Crystal & Space group & System & Functional & Remark & Result \\
\hline
P₂Te₂O₉ & Cc, No. 9 & F on the O site (FO), on the 4a site, fractional coordinates 0.07, 0.09, 0.17 & r²SCAN with HSE06 band edges & further charges may be stable & unpaired electron count at charge +1 0.00; unpaired electron count at charge 0 1; unpaired electron count at charge -1 0.00 \\
hocartite (Ag₂FeSnS₄) & - & (001) facet, terminated by half a layer of Ag over 2 S, pattern: 2 of 2 that end so & r2SCAN meta-GGA & - & outward relaxation of surface Ag atoms relative to the slab center -1.18 Å \\
Ba₃P₆O₆N₈ & P-3, No. 147 & (10-10) facet, terminated by P over O & r2SCAN meta-GGA & - & outward relaxation of surface P atoms relative to the slab center -0.36 Å \\
Zr3Sn2Se8 & C2/m & Se vacancy, site 4i at 0.38 0 0.56, in the growth that favours it most & r²SCAN+rVV10 with HSE06 band edges & further charges may be stable & E_form (E_F at midgap) 1.16 eV \\